r2SCAN+rVV10 gives Mg+Mo co-substituted HfO2 with the tetragonal P42/nmc structure (cation-site fractions: 3.12% Mg, 3.12% Mo) (0 GPa, Hf30MgMoO64 quasirandom supercell, single configuration) (remark: this method missed its lab check) an energy referenced to the polar Pca21 structure of 52.7 meV per formula unit.
binary-encounter-Bethe (BEB) theory on G0W0 levels//ωB97X-D3(BJ) predicts that gaseous MoMeF2 (name: difluoro(methyl)molybdenum) (remark: not checked against measurements) has a peak total electron-impact ionisation cross-section of 10.7 Å² and an incident electron energy at maximum ionization cross section of 88 eV.
r2SCAN gives fluorine substituting for oxygen in amorphous indium zinc oxide with In:Zn = 1:5 (remark: a learned potential made the glass; not checked against measurements; the sites that gave a value needn't be typical) a width (standard deviation) of the distribution over sites of V_O filling energies (from half a molecule of F2, charge going from 0 to +1, EF = E_CBM) of 0.30 eV.
HSE06//r2SCAN+rVV10 gives the reaction 1/2 Br2(g) → Br(surface) on Br-covered 4H-SiC(11-20) (bare starting surface, 1.9 Br nm⁻²) (lateral cell area of 1.07 nm²) (remark: r2SCAN+rVV10 missed its lab check on metals) a coverage-averaged reaction energy, 0 → this coverage of -1.69 eV.
TASK on r2SCAN geometries predicts that wz-CdS (P6_3mc) with 2.78% I substitution on the S sublattice, 5.5×10²⁰ cm⁻³ (neutral dopant repeated periodically, cell clamped at the dopant-free r2SCAN+rVV10 lattice, SO coupling ignored) (remark: the same calculation in HSE06 missed its lab check) has a rigid-band blue shift of the absorption edge of the undoped host at the same electron density of 0.967 eV, a m*_opt (undoped host, rigid bands, same electron concentration) of 0.396 m₀ and an unscreened ħω_p (undoped host, rigid bands, same electron concentration) of 1.39 eV.
PBEsol on HSE06 geometries gives Ir_Ge in argutite (germanium dioxide) (charge 0, spin 1/2, about D2h symmetry, nucleus: Ge with 6 O at 1.86 to 1.91 Å, 3.46 Å from the atom with the most spin, mean of 4 alike) (remark: the isotropic part lacks core polarization) a ⁷³Ge isotropic HF parameter a of 2.46 MHz and a b(⁷³Ge) (hyperfine tensor with A∥ = a + 2b) of 0.02 MHz.
harmonic transition-state theory on optB88-vdW//rev-vdW-DF2 predicts that HCOOH* dissociation to CHOH* and O* on the Rh(211) surface at a Cp precoverage of 1.7 nm⁻² (simulation cell of 1.78 nm² in the surface plane) (remark: the same calculation in rev-vdW-DF2 missed its lab check on clean surfaces' barriers; the barrier may be too high, as the path starts above the reactants' lowest state; the search may have missed a lower arrangement of the layer) has a log10(kf/s⁻¹) at 200 °C of 0.0, a log10(kf/s⁻¹) at 300 °C of 2.1, a log10(kf/s⁻¹) at 400 °C of 3.6 and a 300 °C reverse rate constant per site at unit coverages, log10(k/s⁻¹) of 0.2.
r2SCAN with half a core hole predicts that an O atom (of a hydroxyl; neighbours In at 2.09 Å (which has 7 O), In at 2.19 Å (6 O), In at 2.36 Å (6 O); H at 1.006 Å; 1.01 Å from the defect) at interstitial H (charge +1; as a hydroxyl; nearest metals In at 2.3 Å, In at 2.5 Å, In at 2.8 Å, In at 2.8 Å and In at 2.8 Å) in amorphous indium-gallium oxide (2:1 In:Ga) (spectral broadening 1 eV, measured ZnO peak used as the energy calibration standard) (remark: not checked against measurements; a learned potential made the glass) has an O K-edge absorption cross section at the 1st of 2 peaks of 0.67 Mb and an O K-edge XAS peak cross-section (peak 2 of 2) of 1.56 Mb.
PBEsol on HSE06 geometries predicts that Zn_Zr in monoclinic zirconia (No. 14) (charge -1, spin 1/2, about C1 symmetry, nucleus: O with 1 Zn at 2.00 Å and 2 Zr at 2.02 to 2.08 Å, 2.72 Å from the atom with the most spin) (remark: this charge is never the stable one) has an a_iso(¹⁷O) of -9.04 MHz, a ¹⁷O dipolar hyperfine coupling T (A∥ = a_iso + 2T) of -7.81 MHz, a ¹⁷O NQCC of -2.04 MHz and a spin-up minus spin-down electron count in the atom's Voronoi cell of 0.049 electrons.
LC-ωPBE-D3(BJ)/SMD//B3LYP-D4 with no outer waters and a literature proton hydration energy predicts that the aqueous deprotonation step [Zn(C10H13N2O8)]⁻ → [Zn(C10H12N2O8)]²⁻ + H⁺ (ligand, in any protonation state: ethylenediaminetetraacetate) (remark: the same calculation in ωB97M-V/SMD missed its lab check; the method's mean absolute error on like measurements is 4.1 log units) has a pKa (25 °C) of 4.2.
r2SCAN on r2SCAN+rVV10 geometries gives an unsupported 6-cation-layer Hf0.5Zr0.5O2 (001) slab cleaved from the antipolar Pbca phase (indexed on a 10.0 × 5.2 × 5.1 Å cell, Hf and Zr in alternate planes, bare, doped with 1 Ti for Hf per 53 Å² cell, dopants in the outermost cation layer) (remark: not checked against measurements) a ΔE_sol (host + rutile TiO2 → doped host + monoclinic HfO2) of -0.607 eV per Ti and a ΔE_vac(doped) − ΔE_vac(undoped) with ΔE_vac taken as dopant-side face minus far face of 0.10 eV.
r2SCAN on HSE06 geometries gives Zn_Al in w-aluminum nitride (q = 0, S = 1/2, approximately C_3v symmetry) a combined contribution of all aluminum atoms to the net spin magnetisation of 0.00 electrons, a combined contribution of all nitrogen atoms to the net spin magnetisation of 0.94 electrons and a combined contribution of all zinc atoms to the net spin magnetisation of 0.05 electrons.
dielectric-dependent r2SCAN hybrid on r2SCAN geometries predicts that Zn interstitial at the Ga core of the vacancy-type Frank partial in cubic gallium arsenide (No. 216) (1/3⟨111⟩ partial dislocation, line along ⟨110⟩, fault in the (111) plane, core configuration of lowest energy found, periodic images of the defect 16.0 Å apart along the line) (remark: the same calculation in r2SCAN missed its lab check in Si) has a dislocation binding energy with the Fermi level at the middle of the band gap, positive if attractive, defect charge +2 in the bulk and 0 at the dislocation core of 1.48 eV.
HSE06 on r2SCAN geometries gives an In atom (bonded to 6 O; 2.84 Å from the defect) at an O vacancy holding two H (charge +2; as one H on metal and a hydroxyl; the missing O was bonded to 3 In; nearest metals In at 1.9 Å, In at 2.2 Å, In at 2.7 Å, In at 3.1 Å and In at 3.3 Å) in amorphous indium-zinc oxide (5:1 In:Zn) (remark: such values missed their lab check, which had only other elements; a learned potential made the glass) a C_Q(¹¹⁵In) of 214 MHz.
r2SCAN+rVV10 gives diamond(100)-(2×1), with one H on each dimer atom, after replacing 11.9 H per nm² by Cl (lateral cell area of 1.01 nm²) (remark: from a provisional projection) a back-bond strength as mean ICOHP before modification, C–C bonds that stay intact at surface C bonding to 1 added Cl of -10.07 eV and a final-state average ICOHP of the unbroken back bonds to C of surface C atoms having 1 added Cl neighbors of -9.92 eV.
HISS gives C_O-H complex near the a-SiO2/a-InGaZnO4 interface (distance from interface 1 into the amorphous SiO2: 1.2 Å) (remark: one site in one model; the same calculation in HSE06 missed its lab check) a thermodynamic transition level ε(0/-1) relative to the valence band maximum of amorphous InGaZnO4 of 3.22 eV.